Calculated properties

Si on Zr's site next to Si on Zr's site in monoclinic ZrO2 (space group P21/c) (charge -1, spin 1/2, about C1 symmetry, nucleus: Zr with 7 O at 2.02 to 2.29 Å, 3.26 Å from the atom with the most spin) was studied in DD-PBE0 on HSE06 geometries (remark: hardly checked against measurements for such a metal; this charge is never the stable one; the orbital term is left out, and may be large; the isotropic part lacks core polarization), where its b(⁹¹Zr) (axial hf coupling, A∥ = a + 2b) equals -3.52 MHz.